DFT results

| Compound | System | Functional | Remark | Result |
|---|---|---|---|---|
| gallium zinc oxide (amorphous, 5 Ga per 1 Zn) | O atom (bonded to 3 Ga; 3.47 Å from the defect) at an O vacancy holding one H (charge +1; as H on metal; the missing O was bonded to 3 Ga; nearest metals Ga at 1.7 Å, Ga at 2.7 Å, Ga at 2.8 Å, Ga at 3.1 Å and Ga at 3.4 Å) | HSE06 on r²SCAN geometries | such values missed their lab check; a learned potential made the glass | quadrupole coupling C_Q of ¹⁷O 4.99 MHz |
| non-crystalline In–Ga–Zn oxide with [In]:[Ga]:[Zn] = 3:2:1 | O atom (bonded to 1 In and 2 Ga; 2.15 Å from the defect) at interstitial H (charge +1; as a hydroxyl; nearest metals In at 2.5 Å, In at 2.5 Å, In at 2.6 Å, In at 3.1 Å and Ga at 3.3 Å) | HSE06 on r²SCAN geometries | such values missed their lab check; a learned potential made the glass; the sign means little, as η is near 1 | quadrupole coupling C_Q of ¹⁷O 4.90 MHz |
| gallium zinc oxide (amorphous, 1 Ga per 1 Zn) | O atom (bonded to 1 Ga and 3 Zn at 1.85 to 2.08 Å), quenched structure 8, no defects | r²SCAN with semicore states | such values missed their lab check; a learned potential made the glass | quadrupole coupling C_Q of ¹⁷O -3.25 MHz |
| non-crystalline In–Ga–Zn oxide with [In]:[Ga]:[Zn] = 2:3:1 | O atom (bonded to 3 Ga; 1.97 Å from the defect) at an O vacancy holding two H (charge +2; as one H on metal and a hydroxyl; the missing O was bonded to 2 In and 2 Ga; nearest metals Ga at 1.9 Å, Ga at 2.4 Å, In at 2.5 Å, In at 3.0 Å and In at 3.4 Å) | HSE06 on r²SCAN geometries | such values missed their lab check; a learned potential made the glass | quadrupole coupling C_Q of ¹⁷O 4.87 MHz |
| indium gallium oxide (amorphous, 1 In per 2 Ga) | O atom (bonded to 2 In and 1 Ga; 3.01 Å from the defect) at an O vacancy holding one H (charge -1; as H on metal; the missing O was bonded to 1 In and 2 Ga; nearest metals Ga at 1.6 Å, In at 1.7 Å, Ga at 2.1 Å, Ga at 3.2 Å and Ga at 3.8 Å) | HSE06 on r²SCAN geometries | such values missed their lab check; a learned potential made the glass; metals trap two of the electrons, and in HSE06 such forms are almost never as stable as charge +1 | quadrupole coupling C_Q of ¹⁷O 5.75 MHz |
| non-crystalline In–Ga–Zn oxide with [In]:[Ga]:[Zn] = 1:4:1 | O atom (bonded to 3 Ga and 1 Zn at 1.83 to 2.24 Å), quenched structure 8, no defects | LAK on r²SCAN geometries | such values missed their lab check; a learned potential made the glass | quadrupole coupling C_Q of ¹⁷O -2.70 MHz |
| gallium zinc oxide (amorphous, 2 Ga per 1 Zn) | O atom (bonded to 2 Ga and 2 Zn; 2.20 Å from the defect) at an O vacancy with one H 3.4 Å away (charge +1; as H on metal; the missing O was bonded to 2 Ga and 1 Zn; the metals nearest to the vacant site are Ga at 1.7 Å, Ga at 2.0 Å, Zn at 2.1 Å, Ga at 3.3 Å and Zn at 3.4 Å) | HSE06 on r²SCAN geometries | such values missed their lab check; a learned potential made the glass | quadrupole coupling C_Q of ¹⁷O 2.67 MHz |
| indium gallium oxide (amorphous, 1 In per 5 Ga) | O atom (bonded to 2 Ga; 2.79 Å from the defect) at an O vacancy holding one H (charge -1; as H on metal; the missing O was bonded to 1 In and 2 Ga; nearest metals In at 1.8 Å, Ga at 2.0 Å, Ga at 2.2 Å, Ga at 3.3 Å and Ga at 3.5 Å) | DFT (r2SCAN) | such values missed their lab check; a learned potential made the glass; metals trap two of the electrons, and in HSE06 such forms are almost never as stable as charge +1 | quadrupole coupling C_Q of ¹⁷O -5.94 MHz; field-gradient asymmetry η 0.69 |
| amorphous In-Ga-Zn oxide (In:Ga:Zn = 1:2:1) | O atom (bonded to 2 Ga and 2 Zn; 3.98 Å from the defect) at interstitial H (charge -1; as a hydroxyl; nearest metals Zn at 2.3 Å, Zn at 2.4 Å, Zn at 2.6 Å, Ga at 2.8 Å and Ga at 3.5 Å) | HSE06 on r²SCAN geometries | such values missed their lab check; a learned potential made the glass; metals trap two of the electrons, and in HSE06 such forms are almost never as stable as charge +1; includes a lasting rearrangement of the glass | quadrupole coupling C_Q of ¹⁷O 5.10 MHz |
| indium gallium oxide (amorphous, 2 In per 1 Ga) | O atom (bonded to 2 In and 1 Ga; 3.58 Å from the defect) at an O vacancy (charge 0; the missing O was bonded to 1 In and 2 Ga; nearest metals In at 1.8 Å, Ga at 1.8 Å, Ga at 2.7 Å, Ga at 3.0 Å and In at 3.6 Å) | DFT (r2SCAN) | such values missed their lab check; a learned potential made the glass; the structure isn't a minimum in HSE06; it may ionize in a larger cell; the sign means little, as η is near 1 | quadrupole coupling C_Q of ¹⁷O 4.97 MHz; field-gradient asymmetry η 0.90 |